Computed values

PBEsol predicts that Hg4BeS4Te (Imm2) has a volume of 24.3 Å³/atom.

revTPSS predicts that Ag3AuTeSe (R3) has a volume of 23.1 Å³/atom.

r²SCAN+rVV10 gives NbPt2S2Se4 (P3m1) a volume of 21.1 Å³/atom.

r²SCAN predicts that B2NP (P3m1) (+2% biaxial strain in the (10-10) plane) has a volume of 9.1 Å³/atom.

PBEsol gives MoFe3Si2 (P4/mmm) a volume of 11.0 Å³/atom.

PET-OMat-S+D3(BJ) (machine-learned potential) gives Sr4O3 (P-43m) a volume of 26.1 Å³/atom.

PBEsol predicts that Li2ZnSnS3Se (P1) has a volume of 21.7 Å³/atom.

rVV10 predicts that LaHBrI (R3m) (at 0.5 GPa) has a volume of 27.4 Å³/atom.